First-principles data

At the r²SCAN+SOC level, Y3Cu8Ga in Cm shows a density of states within about 0.4 eV of the Fermi energy of 0.508 states/eV per atom.
At the HSE06 level, the Br<sub>Se</sub> defect in ordered ScSe<sub>0.5</sub>S<sub>0.5</sub> in #194 (on 1 of 8 sublattice sites) shows a density of states within about 0.4 eV of the Fermi energy of 0.330 states/eV per atom.
At the r²SCAN+SOC level, Cd substituting for Ga in La2GaAl5 in Amm2 (1 in 4) shows a density of states within about 0.4 eV of the Fermi energy of 0.341 states/eV per atom.
According to r2SCAN, the neutral N<sub>i</sub> defect in intermetallic CuIn<sub>4</sub> in #12 (30-atom host supercell) has a density of states within about 0.4 eV of the Fermi energy of 0.362 states/eV per atom.
According to HSE06, the zirconium indium carbide Zr<sub>3</sub>InC in #63 has a density of states within about 0.4 eV of the Fermi energy of 0.472 states/eV per atom.
According to r2SCAN, intermetallic TiWCoNi in #47 has a density of states within about 0.4 eV of the Fermi energy of 0.963 states/eV per atom.
According to HSE06, the Ga<sub>In</sub> defect in intermetallic Pt<sub>7</sub>In in #225 (on 1 of 8 sublattice sites) has a density of states within about 0.4 eV of the Fermi energy of 0.918 states/eV per atom.
According to LDA, AlB2-type TaB2 in P6/mmm has a density of states within about 0.4 eV of the Fermi energy of 0.313 states/eV per atom.
According to r2SCAN, intermetallic Mg<sub>2</sub>Ga in #159 has a density of states within about 0.4 eV of the Fermi energy of 0.307 states/eV per atom.
At the r2SCAN level, the As<sub>Ge</sub> defect (4-fold site) in lanthanum gold gallium germanide La<sub>2</sub>Au<sub>4</sub>GaGe<sub>3</sub> in #21 (on 1 of 9 sublattice sites) shows a density of states within about 0.4 eV of the Fermi energy of 0.343 states/eV per atom.
At the HISS level, the neutral Mg<sub>In</sub> defect in strontium magnesium indium germanide SrMg<sub>2</sub>InGe in #107 (25-atom host supercell) shows a density of states within about 0.4 eV of the Fermi energy of 0.213 states/eV per atom.
At the r2SCAN level, Hf<sub>2</sub>Zr<sub>2</sub>CoRuSi<sub>4</sub> in #8 shows a density of states within about 0.4 eV of the Fermi energy of 0.525 states/eV per atom and a mixing enthalpy with respect to C2/m HfZrCoSi<sub>2</sub> and C2/m HfZrRuSi<sub>2</sub> of 10.43 meV/atom.
At the SOGGA level, the calcium iridium oxide Ca<sub>5</sub>Ir<sub>3</sub>O<sub>12</sub> in #189 shows a density of states within about 0.4 eV of the Fermi energy of 0.535 states/eV per atom.
At the HISS level, intermetallic Ti<sub>2</sub>Cu<sub>3</sub> in #139 shows a density of states within about 0.4 eV of the Fermi energy of 0.387 states/eV per atom, a spin polarization around the Fermi energy of -3.63 % and a highest spin moment of any atom of 0.884 Bohr magnetons.
According to WC, the zirconium molybdenum nitride ZrMoN<sub>2</sub> in #148 has a density of states within about 0.4 eV of the Fermi energy of 0.311 states/eV per atom.
According to TM, MgSnIn4Se8 in R3m has a density of states within about 0.4 eV of the Fermi energy of 0.209 states/eV per atom.
According to PBEsol, the titanium nickel phosphide Ti<sub>4</sub>Ni<sub>2</sub>P<sub>3</sub> in #38 has a density of states within about 0.4 eV of the Fermi energy of 0.569 states/eV per atom.
According to PBEsol, the neutral Ga<sub>Ir</sub> defect in intermetallic BaCaIrGa in #160 (28-atom host supercell) has a density of states within about 0.4 eV of the Fermi energy of 0.784 states/eV per atom.
According to HSEsol, the W<sub>Ta</sub> defect in intermetallic TaNb<sub>2</sub>Rh<sub>3</sub> in #123 (on 1 of 4 sublattice sites) has a density of states within about 0.4 eV of the Fermi energy of 0.614 states/eV per atom.
According to HSE12, the neutral Pt<sub>Ru</sub> defect in intermetallic RuPt<sub>4</sub>Pd in #123 (54-atom host supercell) has a density of states within about 0.4 eV of the Fermi energy of 0.815 states/eV per atom.
According to r2SCAN, an ultrathin sheet of ZrSnTeS<sub>3</sub> has a density of states within about 0.4 eV of the Fermi energy of 0.172 states/eV per atom.
According to vdW-DF3-opt1, the neutral Va<sub>Sn</sub> defect in intermetallic ScZr<sub>3</sub>Sn<sub>2</sub> in #115 (24-atom host supercell) has a density of states within about 0.4 eV of the Fermi energy of 1.008 states/eV per atom.
At the r²SCAN+SOC level, Ga substituting for Zn (site 2 of 4) in Mg3AuZn8 in R3m (3.12% Ga) shows a density of states within about 0.4 eV of the Fermi energy of 0.249 states/eV per atom.
According to HSE06, YZr4O9 in P1 has a density of states within about 0.4 eV of the Fermi energy of 0.219 states/eV per atom.
According to LDA, the neutral Va<sub>Si</sub> defect (next to 8 Mo and 2 P) in Mo<sub>10</sub>Si<sub>5</sub>P in #5 (32-atom host supercell) has a density of states within about 0.4 eV of the Fermi energy of 0.697 states/eV per atom.
According to r2SCAN, Al substituting for Sn (12-fold site) in ZrTi6Sn4 in C2/m (1 in 12) has a density of states within about 0.4 eV of the Fermi energy of 1.014 states/eV per atom.
At the r²SCAN+rVV10 level, the niobium tin platinum sulfide NbSnPt<sub>2</sub>S<sub>8</sub> in #12 shows a density of states within about 0.4 eV of the Fermi energy of 0.196 states/eV per atom.
According to r²SCAN+rVV10, the Si<sub>P</sub> defect in SrGe<sub>2</sub>P<sub>2</sub> in #166 (on 1 of 14 sublattice sites) has a density of states within about 0.4 eV of the Fermi energy of 0.096 states/eV per atom.
At the r²SCAN+SOC level, the Cd<sub>Ga</sub> defect (next to 4 Ir) in intermetallic Ir<sub>2</sub>RhGa<sub>6</sub> in #164 (on 1 of 24 sublattice sites) shows a density of states within about 0.4 eV of the Fermi energy of 0.402 states/eV per atom.
At the r²SCAN+rVV10 level, the neutral Va<sub>Sn</sub> defect in intermetallic CdSnBi<sub>2</sub> in #122 (32-atom host supercell) shows a density of states within about 0.4 eV of the Fermi energy of 0.442 states/eV per atom.
At the WC level, a sheet of TaNi2Te3 shows a density of states within about 0.4 eV of the Fermi energy of 0.588 states/eV per atom.
At the r2SCAN level, the neutral Va<sub>Ge</sub> defect in Zr<sub>3</sub>GeN<sub>2</sub> in #194 (36-atom host supercell) shows a density of states within about 0.4 eV of the Fermi energy of 0.376 states/eV per atom.